Computed values

With rev-vdW-DF2, we obtain for chd adsorbed on Ru(0001) precovered with 1.3 PhEt per nm² (1.59 nm² cell, PhEt: ethylbenzene, chd: 1,3-cyclohexadiene) a shortest bond from adsorbate C to surface Ru of 2.16 Å, a shortest bond from adsorbate H to surface Ru of 1.93 Å, a longest C-C bond length within the adsorbate of 1.53 Å and a C-H bond length within the adsorbate of 1.15 Å.